Cu₂WO₅ (C2/m, monoclinic); DFT (PBEsol) (remark: doubtful); formation energy: -1.3 eV atom⁻¹
C2HgN2Se2 (C2/m); rev-vdW-DF2; volume: 22 Å³ per atom
Y₃Co₃Sn (Cmcm, orthorhombic); r2SCAN meta-GGA; transverse sound velocity vt of the polycrystalline aggregate: 2.176 km s⁻¹; ΘD (elastic): 265.9 K
HgZn₄S₃Se₂ (Imm2, orthorhombic), -2.4% biaxial strain in the (100) plane; Stillinger-Weber (force field); volume: 22 Å³ per atom